crystal	symmetry	system	theory	remark	result
monoclinic HfO$_2$	P2$_1$/c, #14	aluminum–aluminum defect pair ($\mathrm{Al_{Hf}}$–$\mathrm{Al_{Hf}}$), N↑ − N↓ equivalent to 0 μB at q = 0 and 1 μB at q = -1, higher-lying local minimum at q = -1	DFT (r2SCAN)	one charge is never the lowest (negative U); the host also self-traps holes; from an extrapolated curve; such barriers missed their lab check, and real ones can be far lower	Marcus hole-capture barrier, q = -1 0.23 eV
beta-Ga$_2$O$_3$	C2/m, #12	hafnium–vacancy defect pair ($\mathrm{Hf_{Ga}}$–$\mathrm{V_{Ga}}$), at Ga sites with 4 O neighbors (average 1.84 Å) and 4 O neighbors (average 1.84 Å), spin moment 2 μB in the 0 charge state and 1 μB in the -1 charge state	HISS	it has rearranged away from the named sites; one charge is never the lowest (negative U); the host also self-traps holes; such barriers missed their lab check, and real ones can be far lower	Marcus hole-capture barrier, q = -1 0.23 eV
hexagonal La$_2$O$_3$	P$\bar{3}$m1, #164	nitrogen replacing oxygen ($\mathrm{N_{O}}$), N↑ − N↓ equivalent to 0 μB at q = +1 and 1 μB at q = 0, higher-lying local minimum at q = +1	DD-r2SCAN	one charge is never the lowest (negative U); a lower electronic state was found; the carrier changes its orbital on the way; one vibration describes it poorly; such barriers missed their lab check, and real ones can be far lower	electron capture barrier from Marcus theory (initial charge state +1) 0.07 eV
monoclinic ZrO2	P21/c	Ag on Zr's site, net spin 1 μB at charge -2 and 0 μB at charge -3	hybrid DFT (HSE06)	the host also self-traps holes; such barriers missed their lab check, and real ones can be far lower	Marcus hole-capture barrier, q = -3 0.53 eV
α-Al$_2$O$_3$	-	yttrium–vacancy defect pair ($\mathrm{Y_{Al}}$–$\mathrm{V_{O}}$), spin magnetic moments of 1 and 0 μB in charge states +3 and +2, respectively	hybrid DFT (HSE06)	from an extrapolated curve; such barriers missed their lab check, and real ones can be far lower	Marcus hole-capture barrier, q = +2 0.24 eV
GaP (gallium phosphide)	-	vacancy on the phosphorus sublattice ($\mathrm{V_{P}}$), spin magnetic moments of 1 and 0 μB in charge states 0 and -1, respectively	DFT (r2SCAN)	one charge is never the lowest (negative U); one vibration describes it poorly; such barriers missed their lab check, and real ones can be far lower	electron capture barrier from Marcus theory (initial charge state 0) 0.09 eV; Marcus hole-capture barrier, q = -1 0.02 eV
4H-SiC	P6$_3$mc, #186	carbon–vacancy defect pair ($\mathrm{C_{Si}}$–$\mathrm{V_{Si}}$), at the h site of Si and the k site of Si, spin moment 3 μB in charge state -1 and 2 μB in charge state -2	DD-r2SCAN	the spin is unsure; the carrier changes its orbital on the way; such barriers missed their lab check, and real ones can be far lower	electron capture barrier from Marcus theory (initial charge state -1) 0.27 eV
alpha-quartz SiO$_2$	P3$_2$21, #154	sulfur–hydrogen defect pair ($\mathrm{S_{O}}$–$\mathrm{H_{i}}$), N↑ − N↓ equivalent to 1 μB at q = 0 and 0 μB at q = -1, higher-lying local minimum at q = 0	HISS	one charge is never the lowest (negative U); one vibration describes it poorly; such barriers missed their lab check, and real ones can be far lower	electron capture barrier from Marcus theory (initial charge state 0) 1.30 eV; Marcus hole-capture barrier, q = -1 2.14 eV
beta-Si$_3$N$_4$	-	carbon–germanium defect pair ($\mathrm{C_{Si}}$–$\mathrm{Ge_{Si}}$), N↑ − N↓ equivalent to 1 μB at q = +1 and 0 μB at q = 0, higher-lying local minimum at q = 0	hybrid DFT (HSE06)	other motions may carry the capture; one vibration describes it poorly; from an extrapolated curve; such barriers missed their lab check, and real ones can be far lower	electron capture barrier from Marcus theory (initial charge state +1) 2.33 eV
HfZrO$_4$ (hafnium zirconium oxide)	Pc, #7	rhodium replacing hafnium ($\mathrm{Rh_{Hf}}$), spin magnetic moments of 1 and 0 μB in charge states 0 and -1, respectively	DD-r2SCAN	the host also self-traps holes; such barriers missed their lab check, and real ones can be far lower	Marcus hole-capture barrier, q = -1 0.48 eV